Computed values

According to r2SCAN meta-GGA, Co3Mn (P-6m2, #187) (remark: doubtful) has a wavenumber of the lowest-lying optical phonon at the Brillouin zone centre (negative if imaginary) of 45.35 1/cm.

At the DFT (PBEsol) level, HfO6PtSr2 (C2/m, #12) (external pressure of 5 GPa) shows an average volume per atom of 12 Å^3/atom.